{"compound": "bismuth in silver at 450 K", "method": "r2SCAN", "ΔG_seg (bulk → GB) [eV]": -0.388, "segregation energy at the most favourable site [eV]": -0.623, "volume increase per atom of solute in solid solution [Å³]": 12.8}
{"compound": "GaSb(111)B covered by Ta5N6(0001), fit 2", "method": "r2SCAN+rVV10", "shortest interfacial contact distance [angstrom]": 2.36, "interface dipole (ID) [eV]": -0.289}
{"compound": "R-3m Ba2PCl(10-14) on Fd-3m Si(111)", "method": "r2SCAN+rVV10", "shortest interfacial contact distance [angstrom]": 2.30}
{"compound": "Ta(100) on Fe2O3(01-12)", "method": "r2SCAN+rVV10 with HSE06 band edges", "remark": "this method failed a lab check: a barrier's change between two metals on one substrate", "electron barrier height [eV]": 1.06, "hole barrier height [eV]": 2.38}